| crystal | symmetry | theory | result |
|---|---|---|---|
| GdPdAl | Pnma | r²SCAN | Gd 5d partial density of states at the Fermi level per eV per Gd atom 0.58; Gd 4f partial density of states at the Fermi level per eV per Gd atom 0.037; Pd 4d partial density of states at the Fermi level per eV per Pd atom 0.12; Al 3p partial density of states at the Fermi level per eV per Al atom 0.44 |
| Bi2 Ca1 Zn1 | P4/nmm | r2SCAN+rVV10 | Ca 3d partial density of states at the Fermi level per eV per Ca atom 0.16; Zn 3d partial density of states at the Fermi level per eV per Zn atom 0.002; Bi 6s partial density of states at the Fermi level per eV per Bi atom 0.010; Bi 6p partial density of states at the Fermi level per eV per Bi atom 0.21 |
| TiZn3Ga3 | R-3m | r²SCAN | Ti 3d partial density of states at the Fermi level per eV per Ti atom 0.98; Zn 3d partial density of states at the Fermi level per eV per Zn atom 0.009; Ga 4s partial density of states at the Fermi level per eV per Ga atom 0.019; Ga 4p partial density of states at the Fermi level per eV per Ga atom 0.19 |
| CaLaCu2 | P63/mmc | r²SCAN | Ca 3d partial density of states at the Fermi level per eV per Ca atom 0.57; La 5d partial density of states at the Fermi level per eV per La atom 1.74; La 4f partial density of states at the Fermi level per eV per La atom 0.13; Cu 3d partial density of states at the Fermi level per eV per Cu atom 0.12 |
| Co2 Ta1 Ti1 | P4/mmm | r²SCAN | Ti 3d partial density of states at the Fermi level per eV per Ti atom 0.92; Ta 5d partial density of states at the Fermi level per eV per Ta atom 1.00; Co 3d partial density of states at the Fermi level per eV per Co atom 0.28 |
| B2 Rh5 Sr2 | R$\bar{3}$m | r²SCAN | Sr 4d partial density of states at the Fermi level per eV per Sr atom 0.33; Rh 4d partial density of states at the Fermi level per eV per Rh atom 0.71; B 2p partial density of states at the Fermi level per eV per B atom 0.28 |
| Cr1 Nb5 Ta2 | Pbam | r²SCAN | Ta 5d partial density of states at the Fermi level per eV per Ta atom 0.81; Nb 4d partial density of states at the Fermi level per eV per Nb atom 0.84; Cr 3d partial density of states at the Fermi level per eV per Cr atom 0.70 |
| B2 Ca1 Pt7 Sr2 | R$\bar{3}$m | r²SCAN | Sr 4d partial density of states at the Fermi level per eV per Sr atom 0.16; Ca 3d partial density of states at the Fermi level per eV per Ca atom 0.071; Pt 5d partial density of states at the Fermi level per eV per Pt atom 0.11; B 2p partial density of states at the Fermi level per eV per B atom 0.15 |
| Ir1 Si1 Y2 | P2$_1$/m | r²SCAN | Y 4d partial density of states at the Fermi level per eV per Y atom 0.60; Ir 5d partial density of states at the Fermi level per eV per Ir atom 0.38; Si 3p partial density of states at the Fermi level per eV per Si atom 0.50 |
| EuCu4P3 | P4/mmm | r²SCAN | Eu 5d partial density of states at the Fermi level per eV per Eu atom 0.17; Eu 4f partial density of states at the Fermi level per eV per Eu atom 0.58; Cu 3d partial density of states at the Fermi level per eV per Cu atom 0.12; P 3p partial density of states at the Fermi level per eV per P atom 0.31 |
| Ga1 Pt1 V4 | Cmc2$_1$ | r²SCAN | V 3d partial density of states at the Fermi level per eV per V atom 0.79; Pt 5d partial density of states at the Fermi level per eV per Pt atom 0.27; Ga 4s partial density of states at the Fermi level per eV per Ga atom 0.029; Ga 4p partial density of states at the Fermi level per eV per Ga atom 0.13 |
| Ga1 Rh2 Zn2 | P4/mbm | r²SCAN | Rh 4d partial density of states at the Fermi level per eV per Rh atom 0.36; Zn 3d partial density of states at the Fermi level per eV per Zn atom 0.006; Ga 4s partial density of states at the Fermi level per eV per Ga atom 0.062; Ga 4p partial density of states at the Fermi level per eV per Ga atom 0.24 |
| Nb1 Sn1 V2 | P4/mmm | r²SCAN | Nb 4d partial density of states at the Fermi level per eV per Nb atom 0.27; V 3d partial density of states at the Fermi level per eV per V atom 0.71; Sn 5s partial density of states at the Fermi level per eV per Sn atom 0.034; Sn 5p partial density of states at the Fermi level per eV per Sn atom 0.11 |
| Ge1 Mn1 Pt3 | P$\bar{1}$ | r²SCAN | Mn 3d partial density of states at the Fermi level per eV per Mn atom 0.17; Pt 5d partial density of states at the Fermi level per eV per Pt atom 0.22; Ge 4s partial density of states at the Fermi level per eV per Ge atom 0.074; Ge 4p partial density of states at the Fermi level per eV per Ge atom 0.20 |
| Au1 Cu1 Y2 | Amm2 | r²SCAN | Y 4d partial density of states at the Fermi level per eV per Y atom 1.02; Cu 3d partial density of states at the Fermi level per eV per Cu atom 0.055; Au 5d partial density of states at the Fermi level per eV per Au atom 0.046 |
| Ag1 Y2 Zr1 | P4/mmm | r²SCAN | Y 4d partial density of states at the Fermi level per eV per Y atom 0.77; Zr 4d partial density of states at the Fermi level per eV per Zr atom 1.02; Ag 4d partial density of states at the Fermi level per eV per Ag atom 0.034 |
| Ag2 Ca3 Ga9 | Immm | r²SCAN | Ca 3d partial density of states at the Fermi level per eV per Ca atom 0.17; Ag 4d partial density of states at the Fermi level per eV per Ag atom 0.037; Ga 4s partial density of states at the Fermi level per eV per Ga atom 0.031; Ga 4p partial density of states at the Fermi level per eV per Ga atom 0.15 |
| Al9 Ru2 | P2$_1$/c | r²SCAN | Ru 4d partial density of states at the Fermi level per eV per Ru atom 0.45; Al 3p partial density of states at the Fermi level per eV per Al atom 0.29 |
| Ni1 P2 Zr1 | Pnma | r²SCAN | Zr 4d partial density of states at the Fermi level per eV per Zr atom 0.62; Ni 3d partial density of states at the Fermi level per eV per Ni atom 0.41; P 3p partial density of states at the Fermi level per eV per P atom 0.25 |
| Ag1 Sb1 Se2 | R$\bar{3}$m | r²SCAN | Ag 4d partial density of states at the Fermi level per eV per Ag atom 0.004; Sb 5s partial density of states at the Fermi level per eV per Sb atom 0.004; Sb 5p partial density of states at the Fermi level per eV per Sb atom 0.003; Se 4p partial density of states at the Fermi level per eV per Se atom 0.011 |
| Mn8 Nb3 Sc1 | Cm | r²SCAN | Sc 3d partial density of states at the Fermi level per eV per Sc atom 0.47; Nb 4d partial density of states at the Fermi level per eV per Nb atom 0.87; Mn 3d partial density of states at the Fermi level per eV per Mn atom 0.47 |
| C1 Ti1 V1 | Pnma | r²SCAN | Ti 3d partial density of states at the Fermi level per eV per Ti atom 0.56; V 3d partial density of states at the Fermi level per eV per V atom 0.83; C 2p partial density of states at the Fermi level per eV per C atom 0.060 |
| Ag3 Au8 Zn2 | Cmmm | r²SCAN | Ag 4d partial density of states at the Fermi level per eV per Ag atom 0.035; Au 5d partial density of states at the Fermi level per eV per Au atom 0.050; Zn 3d partial density of states at the Fermi level per eV per Zn atom 0.005 |
| ScIr4B4 | P42/nmc | r²SCAN | Sc 3d partial density of states at the Fermi level per eV per Sc atom 0.63; Ir 5d partial density of states at the Fermi level per eV per Ir atom 0.54; B 2p partial density of states at the Fermi level per eV per B atom 0.17 |
| Mg2 Mn1 Ni3 | P6$_3$/mmc | r²SCAN | Mn 3d partial density of states at the Fermi level per eV per Mn atom 0.33; Ni 3d partial density of states at the Fermi level per eV per Ni atom 0.46 |
| La1 Pd3 Sc1 | P2$_1$/c | r²SCAN | La 5d partial density of states at the Fermi level per eV per La atom 0.72; La 4f partial density of states at the Fermi level per eV per La atom 0.063; Sc 3d partial density of states at the Fermi level per eV per Sc atom 0.68; Pd 4d partial density of states at the Fermi level per eV per Pd atom 0.13 |
| Au1 Ba1 Ge1 Mg2 | I4mm | r²SCAN | Ba 5d partial density of states at the Fermi level per eV per Ba atom 0.62; Au 5d partial density of states at the Fermi level per eV per Au atom 0.044; Ge 4s partial density of states at the Fermi level per eV per Ge atom 0.027; Ge 4p partial density of states at the Fermi level per eV per Ge atom 0.45 |
| Ca1 Mn2 O4 Sb1 | C2/c | r2SCAN+U | Ca 3d partial density of states at the Fermi level per eV per Ca atom 0.010; Mn 3d partial density of states at the Fermi level per eV per Mn atom 0.015; Sb 5s partial density of states at the Fermi level per eV per Sb atom 0.047; Sb 5p partial density of states at the Fermi level per eV per Sb atom 0.23; O 2p partial density of states at the Fermi level per eV per O atom 0.026 |
| Hf2 Mg1 Pt9 | P4/mmm | r²SCAN | Hf 5d partial density of states at the Fermi level per eV per Hf atom 0.14; Pt 5d partial density of states at the Fermi level per eV per Pt atom 0.62 |
| C1 Ni2 Si2 Y2 | C2/m | r²SCAN | Y 4d partial density of states at the Fermi level per eV per Y atom 0.66; Ni 3d partial density of states at the Fermi level per eV per Ni atom 0.71; Si 3p partial density of states at the Fermi level per eV per Si atom 0.31; C 2p partial density of states at the Fermi level per eV per C atom 0.57 |
| Al6 Mo1 | Cmcm | r²SCAN | Mo 4d partial density of states at the Fermi level per eV per Mo atom 0.92; Al 3p partial density of states at the Fermi level per eV per Al atom 0.21 |
| As2 Fe1 La6 | P$\bar{6}$2m | r2SCAN+rVV10 | La 5d partial density of states at the Fermi level per eV per La atom 0.94; La 4f partial density of states at the Fermi level per eV per La atom 0.13; Fe 3d partial density of states at the Fermi level per eV per Fe atom 0.71; As 4s partial density of states at the Fermi level per eV per As atom 0.022; As 4p partial density of states at the Fermi level per eV per As atom 0.15 |